Simulation summary

GGA-PBE run on Ta2WCo9 in No. 166 finished: theoretical E_gap = 0.0 eV
HSE run on SnGeO4 in P-421m finished: theoretical E_gap = 2.5 eV
GGA-PBEsol run on (100) ordered Ba0.5Sr0.5ZrO3 surface in No. 121, 11.6 Å film finished: theoretical E_gap = 3.5 eV
HSE06@PBE run on (10-10) GaN surface, 13.9 Å film finished: theoretical E_gap = 2.7 eV; vs measured: bulk GaN (P63mc): band gap 3.39 eV (300 K)
vdW-DF run on Li3Ag2F5 in No. 71 finished: theoretical E_gap = 1.5 eV
GGA-PBE run on (010) HfSiO4 surface in No. 65, 6.6 Å film finished: theoretical E_gap = 2.1 eV; vs measured: bulk HfSiO4 (amorphous): band gap 6.0 eV
HSE run on (110) chalcopyrite CuInTe2 surface, 6.5 Å film finished: theoretical E_gap = 0.9 eV; vs measured: bulk CuInTe2 (chalcopyrite, I-42d): band gap 0.98 eV
GGA-PBEsol run on Cu3TaSeS3 in No. 160 finished: theoretical E_gap = 1.8 eV
GGA-PBEsol run on (110) GaAs surface, 6.0 Å film (remark: doubtful: the gap is so narrow that the bands may be crossed or inverted) finished: theoretical E_gap = 0.1 eV; vs measured: bulk GaAs (F-43m): band gap 1.4 eV (300 K)
DFT-LDA run on WSTe in No. 8 finished: theoretical E_gap = 0.9 eV
GGA-PBEsol run on MgZnSSe in P3m1, (11-20) surface, 4.0 Å film finished: theoretical E_gap = 3.0 eV
HSE06@PBE run on Zn2SSe in P63mc, (10-10) surface, 3.4 Å film finished: theoretical E_gap = 3.3 eV